Simulation summary

antimony oxychloride (space group #14), (100) surface plane, terminated by Cl over Sb and Cl by DFT (r2SCAN) => E_CBM − ESS (lowest unoccupied surface state) 0.10 eV, average surface stress (fxx + fyy)/2 (positive in tension) 0.1 N/m
rhombohedral lanthanum cobalt manganite, (10-14) surface plane, terminated by O over O and La2CoMnO2 by r2SCAN+U => E_CBM − ESS (lowest unoccupied surface state) 0.47 eV, average surface stress (fxx + fyy)/2 (positive in tension) 1.3 N/m
cobalt pyroborate (space group #2), (10-1) surface plane, terminated by O over CoB by r2SCAN+U => E_CBM − ESS (lowest unoccupied surface state) 0.21 eV, average surface stress (fxx + fyy)/2 (positive in tension) 0.9 N/m
GaRuSbO6 (space group #102), (110) surface plane, terminated by O (out of 3 O) over 2 O (out of 3 O) and Ga2Ru2Sb2O6 by DFT (r2SCAN) => E_CBM − ESS (lowest unoccupied surface state) 0.47 eV, average surface stress (fxx + fyy)/2 (positive in tension) 0.4 N/m